* Ti(OiPr)4 adsorbed on bare C54-TiSi2(001), molecular adsorbate, areal density 0.64 nm⁻²: r2SCAN+rVV10 (remark: the thin slab distorts; the surface is metastable, as it has a lower form) maximum adsorption-induced C–C bond length change 0.017 Å